DFT results

We ran PET-OMAD-S (machine-learned potential) on Mo1 Nb1 W4 in C2/m (external pressure of 2 GPa) and found that its wavenumber of the lowest-lying optical phonon at the Brillouin zone centre (negative if imaginary) is 146.1 cm⁻¹.
When Br4 Fr1 K3 in Cmmm (at the lattice parameters of FrK3Cl4) is calculated with HISS+SOC, the wavenumber of the lowest-lying optical phonon at the Brillouin zone centre (negative if imaginary) is 24.96 cm⁻¹.
We ran PBEsol on As1 Ba2 P1 Y2 in Imma and found that its wavenumber of the lowest-lying optical phonon at the Brillouin zone centre (negative if imaginary) is -48.93 cm⁻¹.
We ran PET-OMAD-S (machine-learned potential) on VSi2 in Cmcm (on the lattice of TiSi2) and found that its wavenumber of the lowest-lying optical phonon at the Brillouin zone centre (negative if imaginary) is 122.4 cm⁻¹.
We ran PET-OMat-S (machine-learned potential) on Ti4 W1 Zn3 in P4/mmm and found that its wavenumber of the lowest-lying optical phonon at the Brillouin zone centre (negative if imaginary) is 84.92 cm⁻¹.
When paramontroseite VO2 in Pnma (+5.4% shear strain between [001] and [100]) is calculated with r2SCAN, the wavenumber of the lowest-lying optical phonon at the Brillouin zone centre (negative if imaginary) is 60.21 cm⁻¹.
We ran AM05 on Ca1 I1 O6 Rh1 in P312 and found that its wavenumber of the lowest-lying optical phonon at the Brillouin zone centre (negative if imaginary) is 171.2 cm⁻¹, its orientationally averaged electronic relative permittivity εr,∞ is 5.955, its static refractive index n(0) averaged over directions is 2.440 and its refractive index difference ne − no is -0.822.
When Ga3AlAs2Sb2 in Pmm2 (on the lattice of Ga3AlP2Sb2) is calculated with r2SCAN, the wavenumber of the lowest-lying optical phonon at the Brillouin zone centre (negative if imaginary) is 52.92 cm⁻¹.
We ran r2SCAN+D3(BJ) on TiSnS3Te in P3m1 and found that its wavenumber of the lowest-lying optical phonon at the Brillouin zone centre (negative if imaginary) is 22.31 cm⁻¹.
We ran PET-OMAD-S (machine-learned potential) on Co2 N1 in Pnnm ((001)-plane biaxial strain: +2.4%, cell clamped out of plane) and found that its wavenumber of the lowest-lying optical phonon at the Brillouin zone centre (negative if imaginary) is 159.6 cm⁻¹.
We ran r2SCAN+D3(BJ) on Br6 Sr1 Th1 in C2/m and found that its wavenumber of the lowest-lying optical phonon at the Brillouin zone centre (negative if imaginary) is 23.86 cm⁻¹.
We ran r2SCAN on S3 Te4 Zn7 in Imm2 (+3% shear deformation between [001] and [100]) and found that its wavenumber of the lowest-lying optical phonon at the Brillouin zone centre (negative if imaginary) is 38.03 cm⁻¹.
We ran PBEsol on Ag2 Au1 Cl6 Rb3 in C2/m and found that its wavenumber of the lowest-lying optical phonon at the Brillouin zone centre (negative if imaginary) is 18.09 cm⁻¹, its orientationally averaged electronic relative permittivity εr,∞ is 2.289 and its static refractive index n(0) averaged over directions is 1.513.
We ran LDA on InGaSSe in P63mc and found that its wavenumber of the lowest-lying optical phonon at the Brillouin zone centre (negative if imaginary) is 15.64 cm⁻¹.
When Cr1 O2 Sb2 Te3 in I4/mmm is calculated with r2SCAN, the wavenumber of the lowest-lying optical phonon at the Brillouin zone centre (negative if imaginary) is -88.49 cm⁻¹.
When RbBr3 in P-1 (on the lattice of KBr3) is calculated with PET-OMAD-S (machine-learned potential), the wavenumber of the lowest-lying optical phonon at the Brillouin zone centre (negative if imaginary) is 16.66 cm⁻¹.